First-principles data

Calculations on a neutral Al-on-Li antisite (5-fold site) in Li4AlTaO6 (Amm2) (36-atom cell, from the pure elements) with MACE-MPA-0+D3(BJ) (machine-learned potential) yield a formation energy of 0.16 eV.
Calculations on neutral lithium at an interstitial site in NbWSe$_{4}$ (Pmmn) (24-atom supercell, elemental reference states) with LDA (remark: doubtful: it includes the strain energy of another functional's geometry) yield a formation energy of -1.82 eV.
Calculations on the (111) face of Ta (Im$\bar{3}$m) (8.5 Å thick layer) with PBEsol yield an electron work function of 3.86 eV. Experiment gives it a work function of 4 eV (single crystal, (111) face, linear temperature fit extrapolated to 0 K, thermionic emission).
With HSE06, we obtain for Zn6S5Se (Cm) a calculated widest band gap in the vicinity of the Fermi level of 2.876 eV and a calculated E$_{gap}$ (HOMO-LUMO) of 2.876 eV.
Calculations on a 2D sheet of CrBr$_{3}$ (R$\bar{3}$) (2L) with PBEsol yield a VBM depth below vacuum of 6.15 eV.
With MACE-MPA-0 (machine-learned potential), we obtain for AlIn3Sb2As2 (Cmm2) a G$_{VRH}$ of 20.13 GPa, a Young's modulus (Voigt–Reuss–Hill average) of 53.01 GPa, a highest zone-center phonon frequency of the computed cell of 300.4 cm⁻¹, a mixing energy relative to AlIn$_{3}$As$_{4}$ and AlIn$_{3}$Sb$_{4}$ in the P$\bar{4}$3m structure of 18.80 meV atom⁻¹, a ν$_{VRH}$ of 0.317 and a hardness (Vickers, empirical estimate) of 3.040 GPa.
Calculations on the (0001) face of Pt$_{2}$Si$_{3}$ (P6$_{3}$/mmc) (12.1 Å thick layer) with rev-vdW-DF2 (remark: doubtful: it includes the strain energy of another functional's geometry) yield a surface energy γ of 1.32 J/m^2.
Calculations on SnSi$_{2}$Ge$_{3}$ (P3m1) with PET-OMAD-S (machine-learned potential) yield a softest optical mode frequency at q = 0 (negative if unstable) of 47.54 cm⁻¹.
With PBE, we obtain for the (010) face of marcasite FeTe$_{2}$ (12.5 Å thick layer) (remark: doubtful) an electron work function of 4.73 eV.
With PBE0@PBE, we obtain for PtO2 (P63mc) a calculated lowest direct bandgap of 4.218 eV.
With PBE, we obtain for the (11$\bar{2}$0) face of PbSiC$_{2}$ (P3m1) (6.8 Å thick layer) an EA of 4.62 eV.
Calculations on the (11$\bar{2}$0) face of IrCu (P$\bar{6}$m2) (6.6 Å thick layer) with LDA (remark: doubtful: it includes the strain energy of another functional's geometry) yield a surface energy γ of 2.88 J/m^2.